DFT results

r2SCAN+U run on InV5O12 (space group C2/c) finished: ΔE_f = -2.4 eV/atom
r2SCAN+rVV10 run on La₂GeTe₄ (space group Pbam, #55) finished: ΔE_f = -1.3 eV/atom
DFT (r2SCAN) run on Y4GeN3 (space group P63/mmc) finished: ΔE_f = -1.6 eV/atom
DFT (r2SCAN) run on K2[B(OH)3](C4H2O4) (space group P212121) finished: ΔE_f = -1.3 eV/atom
optB86b-vdW run on AuSe₂ (space group P-3m1, #164) finished: ΔE_f = 0.0 eV/atom
DFT (r2SCAN) run on L10 NiCu finished: ΔE_f = 0.1 eV/atom
r2SCAN+rVV10 run on NbMoMn₃P₅ (space group P6₃mc, #186) finished: ΔE_f = -0.7 eV/atom
r2SCAN+U run on Y₃GaO₆ (space group R-3, #148) finished: ΔE_f = -3.5 eV/atom
r2SCAN+rVV10 run on Pd3SnO5 (space group P2/m) finished: ΔE_f = -1.0 eV/atom
DFT (r2SCAN) run on PdTi₂O₆ (space group P2₁/c, #14), spin polarization neglected finished: ΔE_f = -2.4 eV/atom
DFT (r2SCAN) run on ZnNbF6 (space group P-1) finished: ΔE_f = -3.0 eV/atom
hybrid DFT (HSE06) run on berlinite-type BPO₄ finished: ΔE_f = -2.4 eV/atom
HSE06+D3 run on FeReF7 (space group C2/c) finished: ΔE_f = -2.3 eV/atom
DFT (r2SCAN) run on ordered In₀.₅Al₀.₅N (space group Pca2₁, #29) finished: ΔE_f = -0.8 eV/atom
DFT (r2SCAN) run on BaSnVN₃ (space group P2₁/c, #14) finished: ΔE_f = -0.8 eV/atom
r2SCAN+D4 run on ordered ZrPtGe₀.₅Si₀.₅ (space group P2₁/m, #11) finished: ΔE_f = -1.2 eV/atom
r2SCAN+U run on Mn₂FeRuO₆ (space group Ibca, #73) finished: ΔE_f = -1.7 eV/atom
r2SCAN+U run on BaMnTaO5 (space group Pbam) finished: ΔE_f = -2.9 eV/atom
r2SCAN+rVV10 run on Ge₂SiP₄ (space group Pbam, #55) finished: ΔE_f = -0.1 eV/atom
DFT (r2SCAN) run on SbAs (space group R-3m) finished: ΔE_f = 0.0 eV/atom
hybrid DFT (HSE06) run on Al₂SiO₅ (space group Cmcm, #63) finished: ΔE_f = -3.0 eV/atom [measured: Al2SiO5 (sillimanite, Pnma): formation enthalpy = -2587.8 kJ/mol (298 K)]
DFT (PBEsol) run on FePd₃Si₂ (space group P2₁/m, #11) finished: ΔE_f = -0.6 eV/atom
r2SCAN+U run on Rb13Fe17O32 (space group R3) finished: ΔE_f = -1.7 eV/atom
r2SCAN+rVV10 run on Ni2Se3 (space group Pmmn) finished: ΔE_f = -0.2 eV/atom
DFT (r2SCAN) run on KSrNbVO₆ (space group I4₁22, #98) finished: ΔE_f = -2.9 eV/atom
r2SCAN+U run on Mn₂MoO₆ (space group Pbcn, #60) finished: ΔE_f = -2.0 eV/atom
r2SCAN+rVV10 run on MoSe₃ (space group Immm, #71) finished: ΔE_f = -0.3 eV/atom
r2SCAN+U+rVV10 run on MnSnVO6 (space group Pbcn) finished: ΔE_f = -2.1 eV/atom
DFT (r2SCAN) run on Rh₅AuC₄ (space group P-3, #147) finished: ΔE_f = 0.1 eV/atom
r2SCAN+rVV10 run on BiSi2O4 (space group C2) finished: ΔE_f = -2.5 eV/atom
DFT (r2SCAN) run on Ba₃CaGeN₄ (space group P2₁/c, #14) finished: ΔE_f = -0.7 eV/atom
r2SCAN+rVV10 run on TeO (space group P2₁2₁2₁, #19) finished: ΔE_f = -0.6 eV/atom